| crystal | symmetry | theory | swelling on filling with H [%] | mean binding energy of H in the voids [eV per atom] | H atoms taken up per formula unit | energy above rivals once filled with H [meV per atom] | mean binding energy of the H that fills it [eV] |
|---|---|---|---|---|---|---|---|
| cadmium manganese oxide Cd2Mn3O8 | C2/m | r²SCAN+U | 7.1 | 0.91 | 2 | 7 | 0.91 |